| Compound | Case | Theory | Remark | Result |
|---|---|---|---|---|
| hydroxylated α-cristobalite SiO2(101) (single silanols, 4.9 OH/nm²) | reaction O-H* + SiMe(NMe2)3 → O-SiMe(NMe2)2* + HNMe2 (first ligand exchange), 1.63 nm² supercell | r²SCAN+rVV10 | this method missed its lab check on barriers | activation barrier (from the adsorbed state) 0.61 eV; transition-state energy (relative to the separated reactants) -0.46 eV; reverse barrier (from the adsorbed products) 0.99 eV; overall barrier (largest rise from any state to a later one, desorption included) 0.61 eV |
| step HCHO* → HCO* + H* on hfac-precovered Ru(0001) (1.3 hfac/nm²) | 1.59 nm² cell, hfac: hexafluoroacetylacetonate | r²SCAN+rVV10//rev-vdW-DF2 | the same calculation in rev-vdW-DF2 missed its lab check on clean surfaces' barriers; any barrier to entering the layer is left out | energy of the transition state relative to the gas-phase reactant -1.56 eV |